Simulation summary

Q: What does DFT (r2SCAN) give for In2Zn2Ag4Mg3 (space group P-3m1)?
A: The Ag 4d orbital occupancy per atom is 9.8, the centroid of the occupied Ag 4d PDOS (E_F = 0) is -5.71 eV, the Zn 3d orbital occupancy per atom is 10, the centroid of the occupied Zn 3d PDOS (E_F = 0) is -7.92 eV, the In 5s orbital occupancy per atom is 1.3 and the centroid of the occupied In 5s PDOS (E_F = 0) is -5.96 eV.

Q: What does DFT (r2SCAN) give for In2Eu (space group P63/mmc)?
A: The ε″ (interband, 3 eV) is 16 and the ε″ (interband, 5 eV) is 4.2.